DFT results

According to DFT-PBEsol, rhombohedral Sc2TeSe [R-3m] has a lowest ω_opt(Γ) (< 0 if imaginary) of 123.1 cm^-1.
At the PET-MAD-S 1.6 (machine-learned potential) level, tetragonal Bi2RhY [P4/nmm] shows a lowest ω_opt(Γ) (< 0 if imaginary) of 29.29 cm^-1.
According to PET-MAD-S 1.6 (machine-learned potential), rhombohedral GaIn3Te4 [R-3m] has a lowest ω_opt(Γ) (< 0 if imaginary) of 45.61 cm^-1.
According to SevenNet-l3i5 (machine-learned potential), rhombohedral RhKTe2 [R3m] has a lowest ω_opt(Γ) (< 0 if imaginary) of 79.42 cm^-1.
According to DFT-PBEsol, tetragonal CuRh2W [I4/mmm] has a lowest ω_opt(Γ) (< 0 if imaginary) of 139.8 cm^-1.
At the MACE-MPA-0 (machine-learned potential) level, trigonal RhLiS2 [P-3m1] shows a lowest ω_opt(Γ) (< 0 if imaginary) of 181.5 cm^-1.
At the PET-OMat-S (machine-learned potential) level, tetragonal In7Pd2Ca [I4/mmm] shows a lowest ω_opt(Γ) (< 0 if imaginary) of 42.70 cm^-1.
According to MACE-MPA-0 (machine-learned potential), hexagonal Al3AuLa3Si2 [P-62m] has a lowest ω_opt(Γ) (< 0 if imaginary) of 52.87 cm^-1.
According to DFT-PBEsol, orthorhombic NiLa2Sb [Pnma] has a lowest ω_opt(Γ) (< 0 if imaginary) of 47.86 cm^-1.
According to rev-vdW-DF2, NbPo2H [R3m] has a lowest ω_opt(Γ) (< 0 if imaginary) of 76.51 cm^-1.
At the PET-OMAD-S+D3(BJ) (machine-learned potential) level, monoclinic GaInSe3 [P2_1/m] shows a lowest ω_opt(Γ) (< 0 if imaginary) of 30.45 cm^-1.
According to DFT-PBEsol, CrCdO6I [P312] (remark: not the ground state) has a lowest ω_opt(Γ) (< 0 if imaginary) of 118.9 cm^-1.
According to EAM (force field), tetragonal CuNiZr4 [P4/mcc] has a lowest ω_opt(Γ) (< 0 if imaginary) of 92.96 cm^-1.
At the DFT-PBEsol level, Ca2Zn2SiGe [P-6m2] shows a lowest ω_opt(Γ) (< 0 if imaginary) of 57.90 cm^-1.
According to MACE-MPA-0 (machine-learned potential), tetragonal In2Mg4N [I4_1/amd] has a lowest ω_opt(Γ) (< 0 if imaginary) of 58.19 cm^-1.
At the DFT-PBEsol level, Au6Ag5Sn [C2/m] shows a lowest ω_opt(Γ) (< 0 if imaginary) of 36.37 cm^-1.